Simulation summary

gas-phase reaction SbCl2(SMe) → SbCl2 + SMe / PBE0-D3(BJ) / R(Sb-S_LG) in the reactant, LG = leaving group: 2.390 Å / total Wiberg-Mayer bond index to the leaving ligand: 1.01 / relaxed force constant of the cleaved bond, before cleavage: 191 N/m / Bader charge of the leaving ligand in the reactant: -0.33 e / non-ZPE-corrected dissociation energy to fragments in their unrelaxed geometries: 259 kJ/mol